Calculated properties

Ta4WRu (space group P4/mmm), (110) surface, 6.8 Å film
functional: r2SCAN+SOC
remark: doubtful: it includes the strain energy of another functional's geometry
γ_surf: 3.03 J/m^2

CuAu2Ti (1 1 0) surface (space group P4/mmm), 8.4 Å thick layer
functional: DFT (r2SCAN)
γ_surf: 1.38 J/m^2

Au2Nb (10-10) surface (space group P6/mmm), 12.0 Å thick layer
functional: MACE-MPA-0 (machine-learned potential)
γ_surf: 1.49 J/m^2

GaPd2Mg (1 1 0) surface (space group Fm-3m), 8.7 Å thick layer
functional: DFT (r2SCAN)
γ_surf: 1.12 J/m^2

Ni3Pt2B2 (1 1 0) surface (space group C2/m), 8.4 Å thick layer
functional: DFT (r2SCAN)
γ_surf: 2.53 J/m^2

PtNi2 (space group C2/m), (010) surface, 7.3 Å film
functional: PET-OMat-S (machine-learned potential)
γ_surf: 2.18 J/m^2

AlGa5N3Sb3 (0 1 0) surface (space group Cm), 11.1 Å thick layer
functional: DFT (r2SCAN)
γ_surf: 0.31 J/m^2

HfCrP (space group Pnma), (001) surface, 3.7 Å film
functional: DFT (PBEsol)
γ_surf: 2.50 J/m^2